[HSE06] Cs3Ag2Cl2Br3 (I4/mmm): CBM effective mass = 0.39 mₑ
[r2SCAN] In2Al2PSb3 (No. 115): CBM effective mass = 0.08 mₑ
[PBEsol] Sc4S2TeSeH4 (C2/m): CBM effective mass = 0.25 mₑ
[r2SCAN] K2MgZnSTe2 (Cm) (remark: doubtful): CBM effective mass = 0.26 mₑ
[LDA] BiAs3S6 (No. 26): CBM effective mass = 0.42 mₑ
[r2SCAN] Na2ScSbTe4 (No. 10): CBM effective mass = 0.21 mₑ
[GLLB-SC] Sr3BiBr3 (No. 221): CBM effective mass = 0.45 mₑ
[LDA] TlInSeBr6 (I-4): CBM effective mass = 0.48 mₑ
[PBEsol] MgBeGe2P4 (No. 82) (remark: doubtful): CBM effective mass = 0.41 mₑ
[mBJ] Na2AgBi (No. 63): CBM effective mass = 0.21 mₑ
[PBEsol] MgGaAlS2Te2 (No. 1) (remark: doubtful: two programs disagree under PBEsol): CBM effective mass = 0.25 mₑ
[r2SCAN] Na2PbSe2 (No. 164): CBM effective mass = 0.29 mₑ